{"compound": "interstitial H in amorphous In-Si-O with an In/Si atomic ratio of 5/1", "system": "155-atom model no. 5", "method": "HSE06 (relaxed in HSE06) + transition-state theory with r²SCAN prefactors", "remark": "a learned potential made the glass; the activation energy is too high, to judge by measurements on In-Ga-Zn oxides", "log10 of the defect's diffusivity in cm²/s (charge +1, at 100 °C)": -17.1, "log10 of the defect's diffusivity in cm²/s (charge +1, at 200 °C)": -13.7, "log10 of the defect's diffusivity in cm²/s (charge +1, at 300 °C)": -11.6, "log10 of the defect's diffusivity in cm²/s (charge +1, at 400 °C)": -10.0}
{"compound": "V_O in a-In-Ga-Zn-O (In:Ga:Zn = 1:1:4)", "system": "156-atom model no. 4", "method": "HSE06 (relaxed in HSE06) + transition-state theory with r²SCAN prefactors", "remark": "a learned potential made the glass; not checked against measurements; corrected for the glass's own relaxation", "log10 of the defect's diffusivity in cm²/s (charge +2, at 100 °C)": -20.2, "log10 of the defect's diffusivity in cm²/s (charge +2, at 200 °C)": -16.2}